First-principles data

Ti$_2$Fe$_3$Al (P4/mmm) | OFR2 | N(E) within ~0.2 eV of E$_F$ 0.943 states/eV per atom
Rh$_2$CoSn (I4/mmm) | GGA-PBEsol | N(E) within ~0.2 eV of E$_F$ 1.020 states/eV per atom | mean carrier speed at the Fermi energy 2.626 10⁵ m/s | near-E$_F$ spin polarization -51.09 % | largest atomic spin magnetic moment 1.703 Bohr magnetons | magnetocrystalline anisotropy energy E$_{MCA}$ (positive favors an easy axis) -0.135 meV/atom | E$_{MCA}$/V (easy axis positive) -1.514 MJ/m³
MoAgPt (Cmmm) | HSE | N(E) within ~0.2 eV of E$_F$ 0.564 states/eV per atom | Voigt–Reuss–Hill shear modulus 74.87 GPa | Hill-averaged Young's modulus 199.0 GPa | polycrystalline Poisson's ratio ν (Hill average) 0.329 | longitudinal wave speed c$_L$ in a polycrystal 4.575 km/s | transverse wave speed c$_T$ in a polycrystalline solid 2.309 km/s
MgAuP (P63/mmc) | GGA-PBEsol | N(E) within ~0.2 eV of E$_F$ 0.201 states/eV per atom
Ta$_6$GaSi (P$\bar{6}$m2) | HSE | N(E) within ~0.2 eV of E$_F$ 0.729 states/eV per atom
Ti$_5$Fe$_3$ (Cmmm) | HSE | N(E) within ~0.2 eV of E$_F$ 0.777 states/eV per atom
YPd$_4$Cu$_2$In (R$\bar{3}$m) | r²SCAN (remark: doubtful) | N(E) within ~0.2 eV of E$_F$ 0.431 states/eV per atom
PdF$_3$ (R$\bar{3}$c) | LAK | N(E) within ~0.2 eV of E$_F$ 0.538 states/eV per atom
Ti$_4$Ru$_5$Al (P4/mmm), uniaxial strain ε = -2.4% along [100] | OFR2 | N(E) within ~0.2 eV of E$_F$ 0.241 states/eV per atom
Co3Cu2Ho (P6/mmm, hexagonal) | r²SCAN | N(E) within ~0.2 eV of E$_F$ 0.720 states/eV per atom | near-E$_F$ spin polarization -49.81 % | largest atomic spin magnetic moment 3.798 Bohr magnetons
Ag3Cu2NiBi2 (R3m), on the lattice of Ag3Cu2NiSn2 | GGA-PBEsol | N(E) within ~0.2 eV of E$_F$ 0.255 states/eV per atom
Pt$_3$Au$_3$NiSn (Amm2) | MS-PBEl | N(E) within ~0.2 eV of E$_F$ 0.684 states/eV per atom | near-E$_F$ spin polarization -71.87 % | largest atomic spin magnetic moment 0.943 Bohr magnetons
Ca$_3$Zn$_3$Hg (Imm2) | LDA | N(E) within ~0.2 eV of E$_F$ 0.745 states/eV per atom
TiAu$_5$As (P4/mmm) | GGA-PBEsol | N(E) within ~0.2 eV of E$_F$ 0.650 states/eV per atom | near-E$_F$ spin polarization 0.15 % | largest atomic spin magnetic moment 0.329 Bohr magnetons
HfZrB$_4$ (P6/mmm), biaxially strained by -3% in the (10$\bar{1}$0) plane | r²SCAN+D3(BJ)-ATM | N(E) within ~0.2 eV of E$_F$ 0.095 states/eV per atom | strain energy E$_s$ 38.11 meV/atom | ⟨σ$_∥$⟩ (tension positive) -21.46 GPa
Sr$_2$Ir$_2$GeSi (P4mm) | LDA (remark: doubtful: it relaxed to a cell whose proportions differ from the given one's by over 8%) | N(E) within ~0.2 eV of E$_F$ 0.535 states/eV per atom
CoPd$_3$Ge$_2$Si$_2$ (P4mm) | GGA-PBEsol (remark: doubtful: the average over energy may be far from the value at the Fermi level itself, and can even change the other way) | N(E) within ~0.2 eV of E$_F$ 0.263 states/eV per atom
RuAg$_2$Cu$_3$ (P3m1), (0001) biaxial strain, ε$_∥$ = +2.4%, ε$_⊥$ = 0 | r²SCAN-L | N(E) within ~0.2 eV of E$_F$ 0.535 states/eV per atom | near-E$_F$ spin polarization 0.65 %
Yb3InC (Pm-3m) | GAM | N(E) within ~0.2 eV of E$_F$ 1.487 states/eV per atom
PuFe$_3$B$_2$ (P6/mmm) | AM05 | N(E) within ~0.2 eV of E$_F$ 1.995 states/eV per atom | largest atomic spin magnetic moment 0.000 Bohr magnetons
SrCaSe$_4$ (C2/m) | TASK | N(E) within ~0.2 eV of E$_F$ 0.411 states/eV per atom
Ir$_3$Si$_2$ (P$\bar{3}$m1), biaxially strained by -2% in the (0001) plane | HSE12s | N(E) within ~0.2 eV of E$_F$ 0.173 states/eV per atom
CaInSn (P6$_3$/mmc), under an applied pressure of 0.5 GPa | r²SCAN+SOC (remark: doubtful) | N(E) within ~0.2 eV of E$_F$ 0.314 states/eV per atom
V5Mn4Cu (P4/mmm), at 9 GPa | HSE | N(E) within ~0.2 eV of E$_F$ 0.279 states/eV per atom